{"compound": "LiLa2AgO2S2", "space_group": "P-4m2", "method": "r2SCAN", "per-atom electron population of the occupied O(2p) states": 4.7, "band center ε_2p − E_VBM of occupied O states [eV]": -2.72, "per-atom electron population of the occupied S(3p) states": 5.0, "band center ε_3p − E_VBM of occupied S states [eV]": -2.27}
{"compound": "NbWIrPt", "space_group": "Pmmm", "method": "r2SCAN", "elastic constant C11 [GPa]": 434, "elastic constant C12 [GPa]": 272, "elastic constant C13 [GPa]": 197, "elastic constant C22 [GPa]": 429, "elastic constant C23 [GPa]": 195, "elastic constant C33 [GPa]": 527}
{"compound": "C6H8Cl2F3N3", "space_group": "Cmcm", "method": "r²SCAN+rVV10", "volume per atom [A^3/atom]": 10.3}
{"compound": "Tl2CuGeBr5", "space_group": "Cmc21", "method": "r²SCAN+rVV10", "computed bandgap [eV]": 1.12}
{"compound": "LaRhHg", "space_group": "Cmcm", "method": "r2SCAN", "ε2^inter(3 eV)": 16, "ε2^inter(5 eV)": 7.3}
{"compound": "BaAu4Sn", "space_group": "Cmcm", "method": "r2SCAN", "volume per atom [A^3/atom]": 25.4}
{"compound": "tavorite-type LiMg(SO4)F", "method": "r2SCAN", "electron m* at 25° relative to [1−10] [m_e]": 0.54, "effective electron mass m*e (⊥ to that direction) [m_e]": 0.58}
{"compound": "Lu2Co7", "space_group": "R-3m", "method": "r2SCAN", "per-atom electron population of the occupied Lu(5d) states": 2.4, "occupied Lu 5d band center relative to the Fermi level [eV]": -2.81, "per-atom electron population of the occupied Lu(4f) states": 14, "occupied Lu 4f band center relative to the Fermi level [eV]": -4.53, "per-atom electron population of the occupied Co(3d) states": 7.7, "occupied Co 3d band center relative to the Fermi level [eV]": -2.74}
{"compound": "Pt5ZnBi", "space_group": "P4/mmm", "method": "r2SCAN", "per-atom electron population of the occupied Pt(5d) states": 9.1, "occupied Pt 5d band center relative to the Fermi level [eV]": -3.14, "per-atom electron population of the occupied Zn(3d) states": 10, "occupied Zn 3d band center relative to the Fermi level [eV]": -7.15, "per-atom electron population of the occupied Bi(6s) states": 1.7, "occupied Bi 6s band center relative to the Fermi level [eV]": -11.57}
{"compound": "Cu2Cr3AsS8", "space_group": "R-3m", "method": "r2SCAN", "shear modulus [GPa]": 43.4, "modulus of elasticity [GPa]": 113, "lateral contraction ratio ν": 0.30, "mass density [g cm⁻³]": 4.20, "bulk modulus under hydrostatic loading [GPa]": 93.4, "universal anisotropic index": 0.08}
{"compound": "YMg2Zn4", "space_group": "Immm", "method": "r2SCAN", "bare Drude plasma energy [eV]": 5.21, "minimum unscreened ħω_p over polarizations [eV]": 3.39, "lowest plasmon excitation energy [eV]": 12.65, "negative of the ratio of the real to the imaginary part of the permittivity at 633 nm": 0.74, "solar absorptance at zero transmittance [%]": 29, "visible light transmission (VLT) through a 10 nm film [%]": 25}
{"compound": "cubic HfO2", "space_group": "Fm-3m", "method": "r2SCAN", "VB1–VB2 splitting [eV]": 1.43}